r²SCAN run on a-InGaZnO₄ obtained at a quenching rate of 270 K ps⁻¹, Ga atom (bonded to 5 O; to 4 O without the defect; 2.55 Å from the defect) at interstitial H (charge -1; as a hydroxyl; nearest metals Ga at 2.6 Å, Zn at 2.6 Å, Ga at 2.7 Å, Zn at 2.7 Å and In at 3.0 Å) (remark: not checked against measurements; a learned potential made the glass; it may ionize in a larger cell; metals trap two of the electrons, and in HSE06 such forms are almost never as stable as charge +1; includes a lasting rearrangement of the glass; without the cell's charged background, about 0.2 eV higher per unit of positive charge; with the core hole its sign may differ) finished: initial-state Ga 1s core-level shift (CLS) from the mean Ga binding energy in the defect-free film = 0.12 eV, change in the atom's initial-state Ga 1s binding energy on introducing the defect = 0.19 eV